Relaxed structures from a DFT study of a Ga vacancy near the interface of SiO2 on the polar faces of Al0.25Ga0.75N

They can include metastable forms and reference structures, such as a clean host or a free molecule. Learned potentials proposed many of the starting structures, and made any amorphous part.

A periodic cell (Al20Ga58H6N75O73Si33, charge -2, net moment 1 μB), relaxed in HSE06:
265
Lattice="11.4786 0 0 -0.4415 11.4701 0 0.8757 -0.6175 24.9292" pbc="T T T"
N 2.272 8.838 0.414
N 8.466 7.181 0.497
N 4.592 11.045 0.566
N 9.372 4.151 0.676
N 6.213 4.885 0.736
N 3.265 5.715 0.705
N 0.132 6.444 0.7
N 5.398 7.924 0.672
N 1.001 3.375 0.844
N 10.712 9.566 0.804
N 7.75 10.321 0.831
N 1.837 0.395 0.857
N 10.35 1.127 0.922
N 7.19 1.898 0.867
N 4.096 2.703 0.933
Ga 3.685 0.841 1.241
Ga 8.002 5.402 1.25
Ga 10.274 7.726 1.243
Ga 4.049 9.286 1.201
Ga 6.754 0.079 1.344
Ga 11.13 4.686 1.344
Ga 1.887 7.04 1.274
Ga 7.188 8.512 1.305
Al 1.009 10.045 1.34
Ga 8.989 2.382 1.414
Ga 2.74 3.97 1.422
Al 4.986 6.164 1.365
Al 9.461 10.853 1.432
Ga 5.868 3.162 1.497
Al 0.575 1.634 1.552
N 1.031 9.767 3.127
N 3.925 0.912 3.186
N 7.981 5.44 3.228
N 1.955 6.956 3.247
N 10.202 7.716 3.202
N 7.109 8.478 3.242
N 4.068 9.196 3.198
N 6.726 0.074 3.29
N 0.511 1.743 3.339
N 8.898 2.407 3.343
N 2.763 3.996 3.35
N 11.112 4.733 3.276
N 4.97 6.204 3.263
N 9.397 10.795 3.295
N 5.855 3.206 3.405
Ga 0.121 6.505 3.846
Al 5.379 7.97 3.845
Al 2.315 8.738 3.846
Ga 10.787 9.524 3.817
Ga 10.321 1.136 3.898
Ga 4.054 2.689 3.949
Ga 0.962 3.432 3.928
Ga 9.353 4.204 3.901
Al 6.278 4.969 3.907
Al 3.224 5.729 3.9
Ga 8.466 7.213 3.867
Ga 7.633 10.268 3.888
Ga 4.535 10.954 3.913
Ga 7.154 1.867 3.95
N 10.237 1.117 5.837
N 6.272 4.966 5.804
N 3.191 5.74 5.806
N 0.134 6.458 5.83
N 8.457 7.234 5.819
N 5.363 8.01 5.758
N 2.36 8.71 5.789
N 10.706 9.507 5.781
N 7.563 10.298 5.842
N 7.123 1.835 5.887
N 4.063 2.654 5.878
N 0.944 3.481 5.868
N 9.386 4.216 5.854
N 4.549 10.988 5.866
Al 6.716 0.077 6.448
N 1.891 0.343 6.412
Ga 0.532 1.655 6.396
Ga 8.919 2.399 6.425
Al 11.126 4.707 6.432
Al 1.878 6.965 6.395
Ga 10.241 7.736 6.403
Al 4.082 9.232 6.417
Ga 0.998 9.998 6.38
Ga 9.374 10.788 6.389
Ga 3.686 0.847 6.465
Ga 5.842 3.187 6.477
Ga 2.72 3.952 6.452
Ga 8.025 5.457 6.494
Ga 4.958 6.235 6.488
Ga 7.121 8.499 6.462
N 6.707 0.097 8.341
N 8.886 2.399 8.347
N 11.11 4.682 8.322
N 1.878 6.925 8.307
N 10.181 7.727 8.349
N 4.122 9.2 8.329
N 9.346 10.776 8.327
N 0.491 1.659 8.378
N 5.809 3.236 8.435
N 2.757 3.909 8.394
N 7.966 5.432 8.45
N 7.072 8.469 8.43
N 0.957 9.974 8.429
N 3.697 0.899 8.483
N 5.001 6.229 8.487
Al 1.847 0.365 8.552
Ga 10.216 1.114 8.92
Al 4.077 2.693 8.947
Ga 11.533 6.467 8.906
Ga 2.332 8.717 8.872
Ga 7.138 1.9 8.996
Ga 0.959 3.401 9.01
Ga 9.35 4.164 8.999
Ga 3.218 5.67 9.034
Ga 10.632 9.496 8.957
Ga 7.585 10.275 8.96
Ga 4.532 10.993 8.981
Al 6.266 4.946 9.135
Ga 8.438 7.217 9.074
Al 5.37 7.987 9.123
N 1.818 0.381 10.751
N 10.198 1.115 10.827
N 4.031 2.7 10.808
N 11.571 6.498 10.831
N 2.286 8.7 10.835
N 7.192 1.898 10.936
N 9.373 4.106 10.922
N 10.643 9.544 10.945
N 7.587 10.292 10.879
N 0.938 3.324 10.96
N 3.144 5.725 11.033
N 8.462 7.223 11.019
N 4.45 10.972 10.977
Ga 3.597 0.891 11.074
N 6.264 4.926 11.104
N 5.3 8.052 11.094
Ga 0.974 10.06 11.072
Al 1.809 6.962 11.183
Al 0.471 1.533 11.423
Ga 6.686 0.117 11.504
Al 8.951 2.362 11.522
Ga 11.146 4.679 11.493
Ga 9.326 10.837 11.463
Ga 5.78 3.072 11.597
Ga 7.156 8.537 11.643
Ga 2.687 3.87 11.668
Ga 8.115 5.403 11.68
Ga 10.251 7.737 11.69
Al 3.903 9.27 11.682
Ga 4.927 6.22 11.798
O 11.691 0.987 13.064
O 5.325 2.193 13.146
O 9.281 2.159 13.218
H 2.755 3.785 13.195
O 11.396 5.183 13.22
H 10.478 7.874 13.204
O 3.053 9.29 13.237
O 6.884 -0.112 13.266
O 8.723 5.308 13.396
O 7.534 8.917 13.404
O 4.98 6.206 13.641
O 9.066 11.068 13.653
Si 10.301 1.107 13.872
Si 7.5 10.41 13.985
Si 10.122 5.266 14.187
Si 5.381 2.381 14.727
Si 3.194 9.23 14.849
O 6.477 3.572 14.968
Si 4.323 6.332 15.103
O 4.345 10.306 15.121
O 3.871 2.708 15.23
O 10.271 4.02 15.212
O 10.173 6.56 15.203
O 3.133 5.224 15.258
O 3.601 7.752 15.286
O 10.704 1.472 15.4
O 7.001 10.48 15.531
O 5.869 1.147 15.65
O 1.279 3.226 15.655
Si 2.806 3.748 15.835
O 1.878 9.528 15.782
Si 5.514 11.037 15.932
Si 11.187 2.939 15.951
O 7.939 5.528 16.073
Si 7.3 4.029 16.263
O 5.338 6.301 16.402
Si 9.09 6.659 16.378
O 8.708 8.24 16.597
O 10.943 9.685 16.713
O 8.344 2.919 16.798
Si 1.015 9.407 17.152
O 3.065 3.824 17.412
Si 9.509 9.389 17.426
O 10.82 3.001 17.543
O 6.215 4.127 17.471
O 5.185 10.674 17.464
O 8.606 10.709 17.734
Si 5.794 5.645 17.826
O 9.661 6.219 17.83
O 1.113 7.968 17.947
Si 9.295 2.914 18.117
O 1.517 10.562 18.199
O 7.1 6.236 18.637
Si 3.227 4.632 18.774
O 4.526 5.608 18.814
O 9.925 8.896 18.913
Si 5.527 -0.384 19.013
O 9.123 1.56 18.959
O 1.943 5.591 18.969
Si 8.634 5.753 18.996
Si 8.582 0.052 19.084
O 8.839 4.142 19.086
O 4.572 0.923 19.164
Si 1.484 7.104 19.293
O 7.018 0.079 19.383
Si 1.77 -0.357 19.721
O 3.435 3.449 19.836
O 4.583 9.767 19.837
O 2.15 1.2 19.915
O 2.728 7.864 19.98
Si 3.626 1.872 20.096
Si 10.062 9.824 20.24
O 11.284 10.861 20.154
O 11.723 6.888 20.338
O 9.08 6.456 20.367
O 8.767 10.761 20.369
Si 3.37 9.145 20.729
O 2.249 10.306 20.765
Si 10.338 7.119 21.138
O 10.211 8.712 21.374
O 4.324 1.898 21.54
O 5.755 -0.26 22.113
O 3.66 8.674 22.256
Si 5.224 1.152 22.63
O 10.182 6.481 22.647
O 6.167 8.618 23.135
O 5.343 4.181 23.227
O 1.569 7.303 23.212
O 11.475 4.267 23.284
O 2.751 4.715 23.32
O 6.426 1.933 23.381
O 10.198 1.919 23.365
O 8.768 4.088 23.362
O 7.423 6.261 23.388
O 1.531 0.871 23.461
O 4.697 6.594 23.517
O 8.743 8.343 23.542
Ga 5.996 10.345 23.535
O 8.172 -0.568 23.563
Si 2.682 8.392 23.552
O 1.983 9.871 23.616
O 10.301 10.377 23.596
Ga 7.01 3.714 23.732
Ga 1.185 5.571 23.691
Si 8.969 6.764 23.698
O 4.1 0.646 23.756
Si 10.197 3.457 23.795
Si 4.197 5.074 23.842
Si 6.157 7.224 23.829
Ga 11.276 0.604 23.9
Si 2.675 -0.064 24.04
Si 8.846 9.868 23.997
H 11.53 9.05 24.718
H 8.025 1.25 24.773
H 1.902 2.725 24.752
H 5.065 2.156 24.854

A periodic cell (Al20Ga58H6N75O73Si33, charge -3), relaxed in HSE06:
265
Lattice="11.4786 0 0 -0.4415 11.4701 0 0.8757 -0.6175 24.9292" pbc="T T T"
H 4.103 2.527 0.035
N 2.291 8.824 0.41
N 8.474 7.186 0.483
N 9.385 4.154 0.663
N 6.221 4.878 0.718
N 3.28 5.696 0.688
N 0.146 6.443 0.692
N 5.411 7.908 0.681
N 4.565 11.07 0.666
N 7.212 1.897 0.847
N 1.009 3.37 0.837
N 10.722 9.565 0.782
N 7.763 10.312 0.82
N 1.857 0.395 0.901
N 10.352 1.122 0.916
N 4.091 2.624 1.044
Ga 8.011 5.401 1.24
Ga 10.287 7.726 1.236
Ga 4.063 9.275 1.21
Ga 6.777 0.083 1.346
Ga 11.143 4.686 1.339
Ga 1.904 7.029 1.271
Ga 7.198 8.509 1.309
Al 1.019 10.034 1.331
Ga 9 2.385 1.41
Ga 2.753 3.956 1.414
Al 4.996 6.15 1.364
Al 9.472 10.847 1.425
Ga 5.884 3.148 1.474
Ga 3.635 0.801 1.592
Al 0.573 1.631 1.558
N 1.039 9.739 3.111
N 8.007 5.446 3.216
N 1.974 6.951 3.238
N 10.217 7.711 3.192
N 7.13 8.472 3.242
N 4.095 9.177 3.188
N 6.814 0.068 3.274
N 0.502 1.751 3.338
N 8.915 2.411 3.334
N 2.777 4.008 3.334
N 11.129 4.735 3.268
N 4.988 6.195 3.258
N 9.428 10.787 3.284
N 5.92 3.233 3.375
N 3.834 0.873 3.514
Ga 0.139 6.504 3.841
Al 5.398 7.957 3.844
Al 2.338 8.734 3.835
Ga 10.804 9.515 3.811
Ga 4.636 10.942 3.85
Ga 10.323 1.135 3.894
Ga 7.174 1.869 3.942
Ga 4.13 2.732 3.886
Ga 0.983 3.431 3.919
Ga 9.373 4.202 3.897
Al 6.31 4.974 3.905
Al 3.239 5.727 3.899
Ga 8.487 7.209 3.866
Ga 7.674 10.257 3.892
Ga 3.549 0.786 5.662
N 10.232 1.107 5.83
N 4.062 2.66 5.836
N 9.394 4.208 5.85
N 6.28 4.95 5.8
N 3.198 5.734 5.801
N 0.143 6.452 5.825
N 8.465 7.222 5.817
N 5.375 7.992 5.751
N 2.366 8.7 5.771
N 10.704 9.496 5.771
N 7.57 10.289 5.841
N 4.566 10.952 5.819
N 7.127 1.826 5.875
N 0.949 3.475 5.857
Al 6.699 0.072 6.434
N 1.906 0.337 6.383
Ga 0.521 1.658 6.383
Ga 8.917 2.39 6.427
Ga 2.732 3.932 6.441
Al 11.134 4.7 6.431
Al 1.888 6.957 6.394
Ga 10.246 7.726 6.404
Al 4.09 9.226 6.399
Ga 0.996 9.97 6.37
Ga 9.376 10.78 6.396
Ga 5.827 3.155 6.469
Ga 8.029 5.443 6.495
Ga 4.967 6.22 6.486
Ga 7.127 8.491 6.46
N 6.715 0.088 8.321
N 8.897 2.387 8.348
N 11.117 4.668 8.321
N 1.883 6.925 8.304
N 10.192 7.724 8.349
N 4.126 9.18 8.306
N 9.357 10.77 8.333
Al 1.903 0.364 8.426
N 0.509 1.639 8.354
N 5.816 3.225 8.422
N 2.759 3.907 8.379
N 7.974 5.424 8.449
N 7.079 8.461 8.426
N 0.966 9.976 8.382
N 5.008 6.218 8.482
N 3.66 0.882 8.738
Ga 10.239 1.107 8.93
Al 4.078 2.686 8.937
Ga 0.062 6.456 8.903
Ga 2.334 8.727 8.867
Ga 4.531 10.982 8.94
Ga 7.138 1.887 8.989
Ga 0.973 3.38 9.009
Ga 9.356 4.153 9.002
Ga 3.223 5.662 9.031
Ga 10.656 9.497 8.957
Ga 7.586 10.272 8.955
Al 6.27 4.934 9.131
Ga 8.446 7.212 9.072
Al 5.372 7.979 9.116
Ga 3.571 0.875 10.84
N 10.198 1.118 10.841
N 4.036 2.74 10.809
N 11.576 6.491 10.829
N 2.28 8.704 10.825
N 1.77 0.361 10.864
N 7.185 1.887 10.926
N 9.374 4.099 10.927
N 10.647 9.531 10.943
N 7.588 10.288 10.876
N 0.939 3.316 10.957
N 3.146 5.727 11.028
N 8.466 7.218 11.016
N 4.465 10.942 10.957
N 6.271 4.926 11.099
N 5.305 8.039 11.087
Ga 0.976 10.063 11.133
Al 1.815 6.964 11.168
Ga 9.328 10.831 11.439
Ga 6.659 0.107 11.497
Al 0.472 1.532 11.47
Al 8.933 2.354 11.526
Ga 11.153 4.67 11.489
Ga 5.769 3.065 11.586
Ga 7.156 8.534 11.634
Ga 2.699 3.857 11.669
Ga 8.113 5.398 11.676
Ga 10.254 7.73 11.681
Al 3.908 9.275 11.666
Ga 4.928 6.214 11.789
O 11.65 1.058 13.123
O 5.373 2.221 13.159
O 9.215 2.16 13.235
H 2.711 3.822 13.201
O 11.38 5.178 13.222
H 10.483 7.866 13.196
O 3.063 9.238 13.234
O 6.874 -0.121 13.262
O 8.706 5.314 13.403
O 7.536 8.912 13.4
O 4.968 6.209 13.643
O 9.053 11.073 13.684
Si 10.249 1.127 13.899
Si 7.492 10.406 13.978
Si 10.108 5.272 14.184
Si 5.382 2.392 14.731
Si 3.193 9.22 14.842
O 6.458 3.593 15.008
Si 4.32 6.331 15.106
O 4.315 10.328 15.117
O 3.864 2.71 15.223
O 10.261 4.038 15.227
O 10.161 6.57 15.203
O 3.119 5.232 15.266
O 3.622 7.76 15.323
O 10.645 1.49 15.436
O 6.982 10.468 15.525
O 5.866 1.154 15.658
O 1.266 3.224 15.667
Si 2.797 3.748 15.826
O 1.865 9.515 15.767
Si 5.502 11.04 15.917
Si 11.17 2.949 15.962
O 7.931 5.537 16.095
Si 7.294 4.038 16.29
O 5.335 6.281 16.41
Si 9.084 6.67 16.381
O 8.7 8.251 16.599
O 10.934 9.699 16.71
O 8.342 2.928 16.817
Si 1.007 9.41 17.138
O 3.071 3.821 17.403
Si 9.499 9.404 17.421
O 6.226 4.13 17.516
O 5.187 10.664 17.453
O 10.818 3.023 17.562
O 8.598 10.725 17.734
Si 5.788 5.649 17.842
O 9.655 6.235 17.836
O 1.095 7.97 17.935
Si 9.293 2.929 18.133
O 1.516 10.562 18.188
O 7.091 6.254 18.652
Si 3.217 4.632 18.764
O 4.514 5.611 18.823
O 1.93 5.589 18.947
O 9.916 8.909 18.908
Si 5.52 -0.38 18.995
O 9.118 1.572 18.974
Si 8.628 5.77 19.002
Si 8.574 0.063 19.086
O 4.564 0.928 19.125
O 8.837 4.16 19.1
Si 1.48 7.105 19.275
O 7.007 0.087 19.381
Si 1.768 -0.362 19.714
O 3.415 3.448 19.828
O 4.573 9.782 19.833
O 2.165 1.189 19.927
O 2.737 7.858 19.943
Si 3.638 1.874 20.081
O 11.274 10.884 20.131
Si 10.06 9.839 20.233
O 11.727 6.892 20.33
O 9.08 6.479 20.368
O 8.759 10.767 20.369
Si 3.365 9.134 20.716
O 2.224 10.276 20.756
Si 10.346 7.133 21.134
O 10.232 8.728 21.364
O 4.383 1.909 21.498
O 5.717 -0.272 22.171
O 3.663 8.64 22.228
Si 5.234 1.177 22.638
O 10.188 6.497 22.641
O 5.351 4.179 23.198
O 1.565 7.332 23.219
O 6.136 8.653 23.212
O 10.231 1.931 23.344
O 8.778 4.092 23.349
O 11.482 4.289 23.27
O 2.76 4.735 23.296
O 6.46 1.937 23.369
O 7.425 6.281 23.373
O 1.549 0.858 23.502
O 4.711 6.59 23.512
O 8.739 8.356 23.513
O 8.142 -0.562 23.591
Si 2.709 8.395 23.553
O 2.078 9.903 23.633
Ga 5.952 10.381 23.626
O 10.28 10.394 23.565
Ga 7.016 3.712 23.724
Ga 1.196 5.587 23.687
Si 8.972 6.78 23.689
O 4.094 0.76 23.764
Si 10.211 3.467 23.783
Si 4.21 5.069 23.827
Si 6.161 7.231 23.845
Ga 11.287 0.604 23.902
Si 8.833 9.876 23.991
Si 2.729 -0.032 24.09
H 1.905 2.71 24.745
H 11.537 9.042 24.695
H 8.049 1.242 24.755

A periodic cell (Al20Ga58H6N75O73Si33, charge -3), relaxed in HSE06:
265
Lattice="11.4786 0 0 -0.4415 11.4701 0 0.8757 -0.6175 24.9292" pbc="T T T"
N 2.272 8.837 0.416
N 8.465 7.184 0.499
N 4.578 11.053 0.59
N 9.37 4.152 0.68
N 6.209 4.88 0.742
N 3.263 5.713 0.712
N 0.133 6.445 0.709
N 5.397 7.922 0.681
N 10.708 9.57 0.8
N 7.744 10.324 0.832
N 1.833 0.399 0.863
N 10.34 1.127 0.928
N 7.18 1.896 0.875
N 4.081 2.687 0.947
N 0.998 3.374 0.853
Ga 10.275 7.73 1.248
Ga 4.049 9.296 1.218
Ga 7.997 5.4 1.254
Ga 1.891 7.044 1.284
Ga 7.185 8.517 1.311
Al 1.008 10.054 1.342
Ga 6.737 0.08 1.376
Ga 3.671 0.837 1.425
Ga 8.977 2.38 1.42
Ga 2.743 3.96 1.436
Ga 11.13 4.683 1.352
Al 4.985 6.161 1.373
Al 9.455 10.853 1.438
Ga 5.847 3.151 1.513
Al 0.573 1.627 1.564
N 1.017 9.733 3.119
N 7.987 5.443 3.231
N 10.2 7.711 3.207
N 7.115 8.475 3.248
N 4.074 9.2 3.206
N 6.76 0.059 3.311
N 3.833 0.882 3.279
N 0.475 1.754 3.345
N 8.886 2.41 3.349
N 11.114 4.736 3.284
N 4.974 6.209 3.269
N 1.964 6.952 3.256
N 9.403 10.789 3.3
N 5.865 3.227 3.416
N 2.771 3.989 3.361
Ga 0.128 6.507 3.843
Al 5.378 7.98 3.844
Al 2.326 8.744 3.84
Ga 10.786 9.519 3.816
Ga 10.301 1.139 3.897
Ga 7.135 1.865 3.943
Ga 4.055 2.606 3.925
Ga 0.974 3.426 3.924
Ga 9.355 4.201 3.899
Al 6.281 4.969 3.908
Al 3.232 5.716 3.901
Ga 8.467 7.21 3.866
Ga 7.638 10.266 3.893
Ga 4.502 11.022 3.892
N 10.233 1.115 5.843
N 6.279 4.971 5.81
N 3.196 5.741 5.811
N 0.138 6.458 5.834
N 8.461 7.232 5.824
N 5.369 8.009 5.761
N 2.363 8.711 5.793
N 10.709 9.505 5.787
N 7.125 1.836 5.891
N 4.069 2.657 5.888
N 0.948 3.48 5.871
N 9.389 4.216 5.858
N 7.571 10.292 5.853
N 4.559 10.986 5.88
Al 6.718 0.076 6.44
N 1.887 0.339 6.444
Ga 3.686 0.844 6.421
Ga 0.531 1.656 6.383
Ga 8.915 2.399 6.42
Ga 2.729 3.946 6.439
Al 11.13 4.705 6.427
Al 1.883 6.965 6.39
Ga 10.244 7.733 6.399
Al 4.09 9.238 6.406
Ga 1.002 9.994 6.37
Ga 9.376 10.787 6.389
Ga 5.841 3.186 6.465
Ga 8.029 5.456 6.492
Ga 4.962 6.236 6.483
Ga 7.124 8.498 6.46
N 6.714 0.097 8.341
N 8.889 2.4 8.349
N 11.112 4.682 8.323
N 1.881 6.923 8.308
N 10.183 7.723 8.35
N 4.127 9.195 8.326
N 9.35 10.776 8.332
N 0.489 1.662 8.376
N 5.815 3.237 8.435
N 2.758 3.91 8.392
N 7.076 8.467 8.433
N 0.96 9.97 8.44
Al 1.848 0.366 8.518
N 3.697 0.896 8.493
N 7.97 5.431 8.454
N 5.005 6.228 8.489
Ga 10.22 1.117 8.915
Al 4.081 2.693 8.93
Ga 0.057 6.465 8.901
Ga 2.34 8.716 8.862
Ga 10.633 9.492 8.947
Ga 7.139 1.901 8.988
Ga 0.963 3.401 9.003
Ga 9.353 4.163 8.995
Ga 3.223 5.667 9.026
Ga 7.586 10.274 8.953
Ga 4.537 10.991 8.96
Al 6.269 4.945 9.129
Ga 8.441 7.215 9.072
Al 5.373 7.985 9.118
N 1.811 0.383 10.754
N 10.199 1.116 10.828
N 4.035 2.702 10.798
N 11.575 6.498 10.83
N 2.292 8.699 10.83
N 7.194 1.896 10.933
N 9.376 4.106 10.923
N 10.644 9.54 10.94
N 7.588 10.29 10.877
Ga 3.595 0.886 11.02
N 0.941 3.324 10.957
N 3.148 5.723 11.032
N 8.466 7.222 11.02
Ga 0.976 10.06 11.038
N 4.453 10.968 10.967
N 6.267 4.926 11.103
N 5.305 8.05 11.094
Al 1.815 6.962 11.168
Al 0.474 1.534 11.421
Ga 9.329 10.835 11.441
Ga 6.683 0.115 11.495
Al 8.949 2.361 11.518
Ga 11.15 4.679 11.487
Ga 5.78 3.069 11.586
Ga 7.16 8.536 11.638
Ga 2.693 3.865 11.658
Ga 8.116 5.402 11.675
Ga 10.256 7.737 11.685
Al 3.906 9.27 11.673
Ga 4.93 6.22 11.791
O 11.688 1.004 13.069
O 5.335 2.205 13.146
O 9.271 2.162 13.219
H 2.757 3.782 13.187
O 11.39 5.178 13.22
H 10.482 7.871 13.2
O 3.067 9.274 13.236
O 6.882 -0.113 13.26
O 8.715 5.307 13.398
O 7.537 8.918 13.402
O 4.984 6.215 13.64
O 9.065 11.071 13.663
Si 10.294 1.11 13.87
Si 7.501 10.412 13.978
Si 10.116 5.267 14.182
Si 5.382 2.384 14.724
Si 3.196 9.226 14.846
O 6.473 3.577 14.977
Si 4.326 6.334 15.1
O 4.335 10.315 15.123
O 3.871 2.708 15.228
O 10.268 4.026 15.216
O 3.132 5.228 15.247
O 10.169 6.563 15.199
O 3.611 7.755 15.302
O 10.697 1.477 15.4
O 6.998 10.479 15.524
O 5.869 1.149 15.649
O 1.277 3.229 15.65
Si 2.805 3.752 15.824
O 1.873 9.521 15.774
Si 11.184 2.942 15.947
Si 5.514 11.037 15.927
O 7.937 5.53 16.077
Si 7.3 4.03 16.268
O 5.339 6.291 16.402
Si 9.089 6.662 16.376
O 8.704 8.243 16.595
O 10.939 9.688 16.709
O 8.345 2.92 16.799
Si 1.011 9.406 17.146
O 3.064 3.834 17.399
Si 9.505 9.394 17.423
O 10.823 3.004 17.542
O 6.22 4.125 17.482
O 5.198 10.664 17.459
O 8.601 10.713 17.73
Si 5.793 5.643 17.829
O 9.661 6.223 17.827
O 1.103 7.967 17.941
Si 9.298 2.917 18.117
O 1.516 10.562 18.189
O 7.1 6.238 18.637
Si 3.222 4.633 18.768
O 4.523 5.608 18.813
O 9.92 8.9 18.909
Si 5.525 -0.387 19.006
O 9.124 1.562 18.957
O 1.938 5.592 18.96
Si 8.636 5.758 18.996
Si 8.578 0.054 19.083
O 4.563 0.916 19.129
O 8.843 4.147 19.083
Si 1.481 7.106 19.289
O 7.013 0.085 19.379
Si 1.772 -0.36 19.716
O 3.427 3.443 19.82
O 4.58 9.767 19.831
O 2.159 1.194 19.914
O 2.732 7.863 19.96
Si 3.637 1.868 20.082
O 11.281 10.867 20.137
Si 10.062 9.829 20.237
O 11.721 6.888 20.334
O 9.083 6.464 20.362
O 8.765 10.762 20.364
Si 3.371 9.138 20.73
O 2.243 10.293 20.755
Si 10.34 7.122 21.144
O 10.22 8.717 21.368
O 4.374 1.903 21.5
O 5.743 -0.277 22.131
O 3.656 8.651 22.246
Si 5.231 1.151 22.628
O 10.174 6.486 22.646
O 5.339 4.173 23.233
O 1.561 7.314 23.217
O 6.157 8.627 23.155
O 11.468 4.285 23.287
O 2.751 4.725 23.317
O 6.446 1.928 23.359
O 10.213 1.928 23.359
O 8.764 4.086 23.366
O 7.422 6.272 23.389
O 1.529 0.866 23.468
O 4.702 6.588 23.52
O 8.747 8.351 23.536
O 8.159 -0.567 23.559
Si 2.684 8.396 23.561
O 2.016 9.887 23.609
Ga 5.977 10.354 23.581
O 10.288 10.387 23.586
O 4.084 0.696 23.729
Ga 7.005 3.7 23.748
Ga 1.188 5.577 23.706
Si 8.965 6.774 23.705
Si 10.197 3.463 23.801
Si 6.155 7.229 23.842
Ga 11.278 0.606 23.913
Si 4.198 5.071 23.852
Si 8.835 9.877 24.002
Si 2.691 -0.047 24.058
H 11.521 9.054 24.715
H 8.009 1.24 24.782
H 1.903 2.718 24.761
H 5.017 2.092 24.867
